Simulation summary

formula & system & theory & remark & core-level F 1s binding-energy shift (relative to F bonded to W in gaseous WF6) [eV] & initial-state part of the F 1s shift (relative to F bonded to W in gaseous WF6) [eV] & final-state (screening) part of the F 1s shift (relative to F bonded to W in gaseous WF6) [eV] \\
\hline
a-InGaZnO$_{4}$ (6.9 OH/nm²) & F atom (in F5W; bonded to W; accepting an H bond from O; one of 4 alike) of the adsorbed product of the step O-H* + WF6 → O-WF5* + HF, θ = 0.86 nm⁻² & r2SCAN ΔSCF on r2SCAN+rVV10 geometries & not checked against measurements; one small patch, and a learned potential made the glass; the surface is metastable, as it has a lower form; the product may have lower forms & -3.43 & -2.17 & -1.26 \\